DFT results

Task: estimate the DFT-r2SCAN result for the (100) surface of monoclinic Ag2SiS3 (space group P2_1/c) (outermost layer Ag, subsurface S, from the bulk band edges).
Answer: IP 5.7 eV

Q: What does DFT-r2SCAN give for the (010) surface of monoclinic Cu3NbP4O16 (space group Pm) (outermost layer 2 O, subsurface CuNbP2O4)?
A: The electron work function is 6.7 eV.

Q: What does r2SCAN+U give for the (100) surface of MnFe(PO4)2 (space group Pmn21) (ending in 2 O over MnFeP2O4)?
A: The O surface-atom displacement along the outward normal, referenced to the slab center is -0.09 Å.

Q: What does DFT-HSE06 give for the (101) surface of tetragonal CaGeN2 (space group I-42d) (outermost layer a half-occupied layer of N, subsurface Ca, from the bulk band edges)?
A: The conduction band minimum below the vacuum level is -0.1 eV.

Q: What does DFT-r2SCAN give for the (001) surface of tetragonal Rh3VTi4 (space group I4/mmm) (outermost layer 2 Rh, subsurface 2 Ti)?
A: The electron work function is 4.1 eV.

Task: estimate the r2SCAN+U result for GdFeO3-type TiYO3.
Answer: computed band gap E_g 1.2 eV
As measured, TiYO3 (Pnma) has a band gap of 1.0 eV (Mott gap, approximate).

Task: estimate the DFT-r2SCAN result for Sc6SiS5 (space group C2/m).
Answer: minimum scandium–silicon bond distance d_min 2.59 Å and minimum scandium–sulfur bond distance d_min 2.63 Å

Task: estimate the DFT-r2SCAN result for the (110) surface of TbCu4Al8 (space group I4/mmm) (ending in half a plane of TbCu2 over 2 Al).
Answer: surface energy per unit area 1.5 J/m2